Computed values

compound; system; functional; remark; stable charge across the gap of monolayer WS2 [e]
complex of added H and an O dangling bond (two Hf nearest neighbors) in the vicinity of the a-HfO2/single-layer WS2 interface; 1.2 Å into the amorphous HfO2 from interface 2; HSE06+D3(BJ); "one site in one model; shallow levels aren't counted; a lower structure may be missing"; 0.00